NaLi<sub>2</sub>CrO<sub>4</sub> (sodium lithium chromium oxide) (I-42m), neutral Li on the Cr site, 32-atom host supercell, chemical potentials taken from the elemental phases; DFT (PBEsol) (remark: doubtful); defect formation energy: 6.4 eV
Ga8Te3S5 (P1), Se substituting for S (site 4 of 5), 1 in 10; HSE06+D3(BJ) (remark: doubtful: the cell isn't fully relaxed); substitution energy: 0.2 eV
Cs<sub>2</sub>Y<sub>2</sub>S<sub>3</sub>Te (P3m1), (11-20) slab, film 8.3 angstroms in thickness; HISS+SOC; calculated band gap: 3.0 eV
Ba<sub>2</sub>PtSi (barium platinum silicide) (R3m); r2SCAN-L; density of states within about 0.4 eV of the Fermi level: 0.779 states/eV per atom
InAlBSb<sub>3</sub> (Imm2), (010) slab, film 8.3 angstroms in thickness; r2SCAN meta-GGA; surface energy: 0.5 J/m²
lead telluride (P6<sub>3</sub>/mmc), (11-20) slab, film 13.5 angstroms in thickness; r2SCAN meta-GGA; ionization potential: 4.6 eV [lab value: PbTe (Fm-3m): ionisation energy 5 eV (sum of gap and electron affinity)]
RhCo (P4/mmm); r2SCAN meta-GGA; lattice constant a: 2.679 Å; lattice constant c: 3.552 Å; density: 10.54 g/cm³; mean distance to the nearest neighbour: 2.597 Å; shortest distance between two atoms: 2.597 Å
cubic BaFeO<sub>3</sub>, Fe-site In, 1 of 8 replaced; HSE06 hybrid DFT; density of states within about 0.4 eV of the Fermi level: 0.076 states/eV per atom; spin polarisation near the Fermi level: 94.09 %; net spin moment of the cell: 27 μB; largest spin moment on one atom: 3.684 μB